With HSE06, we obtain for La₈Ti₈Sb₇AsO₄₈ (P312) a calculated band gap with SOC of 4.67 eV, a calculated density of 5.48 g/cm3 and a signed distance to the hull of all other phases (positive above) of 11 meV per atom.

With r2SCAN, we obtain for the (110) surface of Fe₄Ni₅ (I4/mmm) a γ_surf of 2.56 J m-2.